r2SCAN gives tetragonal TiMoGa6 (I4_1/amd) a crystallographic density Dx of 7.74 g/cm3, a decomposition energy ΔEd (compound minus competing phases) of 19 meV atom⁻¹, a cohesive energy Ec of 3.69 eV atom⁻¹ and a D(EF) of 0.25 per eV per atom.
r2SCAN predicts that orthorhombic Sc2Nb3Si4 (Pnma) has a crystallographic density Dx of 5.28 g/cm3, a decomposition energy ΔEd (compound minus competing phases) of -81 meV atom⁻¹, a cohesive energy Ec of 5.98 eV atom⁻¹ and a D(EF) of 0.33 per eV per atom.
r2SCAN gives monoclinic NaTcO3 (P2_1/m) a crystallographic density Dx of 5.18 g/cm3, a decomposition energy ΔEd (compound minus competing phases) of 27 meV atom⁻¹, a cohesive energy Ec of 4.92 eV atom⁻¹ and a D(EF) of 0.14 per eV per atom.
r2SCAN+rVV10 gives monoclinic Ge3Mo2O12 (P2/m) a crystallographic density Dx of 5.54 g/cm3, a decomposition energy ΔEd (compound minus competing phases) of 98 meV atom⁻¹ and a cohesive energy Ec of 5.33 eV atom⁻¹.
r2SCAN predicts that tetragonal CsCa3SiAs (P4/nmm) has a crystallographic density Dx of 2.92 g/cm3, a decomposition energy ΔEd (compound minus competing phases) of 15 meV atom⁻¹ and a cohesive energy Ec of 3.21 eV atom⁻¹.
r2SCAN gives monoclinic Li2VF6 (P2/m) a crystallographic density Dx of 3.01 g/cm3, a decomposition energy ΔEd (compound minus competing phases) of 37 meV atom⁻¹ and a cohesive energy Ec of 4.63 eV atom⁻¹.
r2SCAN+U+rVV10 predicts that trigonal BiNi2Re2SbO14 (P3) has a crystallographic density Dx of 6.36 g/cm3.
r2SCAN predicts that Al4Ge3O12 (P21212) has a crystallographic density Dx of 4.65 g/cm3, a decomposition energy ΔEd (compound minus competing phases) of 46 meV atom⁻¹ and a cohesive energy Ec of 5.73 eV atom⁻¹.
r2SCAN predicts that rhombohedral PrAlO3 (R-3c) has a crystallographic density Dx of 6.67 g/cm3 and a decomposition energy ΔEd (compound minus competing phases) of -98 meV atom⁻¹.
r2SCAN gives monoclinic Cu11MnSiO4(PO4)3 (Pm) a crystallographic density Dx of 5.06 g/cm3, a decomposition energy ΔEd (compound minus competing phases) of 125 meV atom⁻¹ and a cohesive energy Ec of 4.69 eV atom⁻¹.
r2SCAN+rVV10 predicts that monoclinic Cd31CmSbTe23S8 (Cm) has a crystallographic density Dx of 5.70 g/cm3 and a cohesive energy Ec of 2.61 eV atom⁻¹.
r2SCAN predicts that hexagonal Ta2MnAl3 (P6_3/mmc) has a crystallographic density Dx of 9.05 g/cm3, a decomposition energy ΔEd (compound minus competing phases) of -27 meV atom⁻¹, a cohesive energy Ec of 5.35 eV atom⁻¹ and a D(EF) of 0.47 per eV per atom.
r2SCAN predicts that cubic Li3Zn3GaAs4 (P-43m) has a crystallographic density Dx of 4.86 g/cm3 and a cohesive energy Ec of 2.70 eV atom⁻¹.
r2SCAN gives tetragonal MoC (I4/m) (no spin) a crystallographic density Dx of 6.93 g/cm3, a cohesive energy Ec of 6.44 eV atom⁻¹ and a D(EF) of 0.525 per eV per atom. In the lab, MoC (phase not stated) shows a density of 9.15 g/cm³ (calculated from X-ray cell).
r2SCAN+rVV10 gives orthorhombic Rb4Lu2MgHfO8 (Pmma) a crystallographic density Dx of 6.95 g/cm3, a decomposition energy ΔEd (compound minus competing phases) of 52 meV atom⁻¹ and a cohesive energy Ec of 5.59 eV atom⁻¹.
r2SCAN gives SrCa2N2 (C2/m) a crystallographic density Dx of 3.23 g/cm3, a decomposition energy ΔEd (compound minus competing phases) of 33 meV atom⁻¹ and a cohesive energy Ec of 3.94 eV atom⁻¹.
r2SCAN gives rhombohedral NaSc2Ti6Mo2N11 (R-3m) a crystallographic density Dx of 5.61 g/cm3, a decomposition energy ΔEd (compound minus competing phases) of -14 meV atom⁻¹, a cohesive energy Ec of 6.23 eV atom⁻¹ and a D(EF) of 0.27 per eV per atom.
r2SCAN predicts that hexagonal NaWN2 (P6_3/mmc) has a crystallographic density Dx of 8.87 g/cm3, a decomposition energy ΔEd (compound minus competing phases) of 51 meV atom⁻¹, a cohesive energy Ec of 5.19 eV atom⁻¹ and a D(EF) of 0.35 per eV per atom.
r2SCAN gives monoclinic Sr2Si3O8 (P2_1/c) a crystallographic density Dx of 3.43 g/cm3, a decomposition energy ΔEd (compound minus competing phases) of 40 meV atom⁻¹ and a cohesive energy Ec of 6.27 eV atom⁻¹.
r2SCAN gives monoclinic Bi9AuNb4W4O36 (Pm) a crystallographic density Dx of 8.48 g/cm3, a decomposition energy ΔEd (compound minus competing phases) of 46 meV atom⁻¹ and a cohesive energy Ec of 5.41 eV atom⁻¹.
r2SCAN predicts that orthorhombic Ag2CdSiS4 (Pmn2_1) has a crystallographic density Dx of 4.52 g/cm3, a decomposition energy ΔEd (compound minus competing phases) of -13 meV atom⁻¹ and a cohesive energy Ec of 3.49 eV atom⁻¹.
r2SCAN predicts that MgP2 (P41212) has a crystallographic density Dx of 2.07 g/cm3, a decomposition energy ΔEd (compound minus competing phases) of 60 meV atom⁻¹ and a cohesive energy Ec of 3.31 eV atom⁻¹.
r2SCAN predicts that tetragonal BaCoGa6 (P4/mmm) has a crystallographic density Dx of 6.57 g/cm3, a decomposition energy ΔEd (compound minus competing phases) of 77 meV atom⁻¹, a cohesive energy Ec of 3.29 eV atom⁻¹ and a D(EF) of 0.32 per eV per atom.
r2SCAN gives orthorhombic Mn3N (Cmmm) a crystallographic density Dx of 6.08 g/cm3, a decomposition energy ΔEd (compound minus competing phases) of 7 meV atom⁻¹, a cohesive energy Ec of 3.99 eV atom⁻¹ and a D(EF) of 0.41 per eV per atom.
r2SCAN+D4 predicts that trigonal HgF2 (P-3m1) has a crystallographic density Dx of 9.10 g/cm3 and a decomposition energy ΔEd (compound minus competing phases) of 98 meV atom⁻¹.
r2SCAN predicts that Al3SbO7 (P-1) has a crystallographic density Dx of 4.97 g/cm3 and a cohesive energy Ec of 5.74 eV atom⁻¹.
r2SCAN gives triclinic PtSc2S4 (P-1) a crystallographic density Dx of 4.77 g/cm3 and a cohesive energy Ec of 5.21 eV atom⁻¹.
vdW-DF3-opt2 predicts that trigonal InSe (P-3m1) has a crystallographic density Dx of 5.48 g/cm3 and a decomposition energy ΔEd (compound minus competing phases) of -14 meV atom⁻¹. Experimentally, InSe (phase not stated) has a density of 5.55 g/cm³.
r2SCAN predicts that orthorhombic ScGe (Cmcm) has a crystallographic density Dx of 4.80 g/cm3, a decomposition energy ΔEd (compound minus competing phases) of 108 meV atom⁻¹, a cohesive energy Ec of 4.74 eV atom⁻¹ and a D(EF) of 0.51 per eV per atom.
r2SCAN+U predicts that monoclinic Sc16W7O46 (C2/m) has a crystallographic density Dx of 5.62 g/cm3 and a decomposition energy ΔEd (compound minus competing phases) of 46 meV atom⁻¹.
r2SCAN+rVV10 gives Cs2RbIn2AlSe6 (C2) a crystallographic density Dx of 4.55 g/cm3, a decomposition energy ΔEd (compound minus competing phases) of 27 meV atom⁻¹ and a cohesive energy Ec of 3.50 eV atom⁻¹.
r2SCAN+rVV10 gives orthorhombic Rb2CdZnH2Te2 (Pmc2_1) a crystallographic density Dx of 4.50 g/cm3, a decomposition energy ΔEd (compound minus competing phases) of 35 meV atom⁻¹ and a cohesive energy Ec of 2.41 eV atom⁻¹.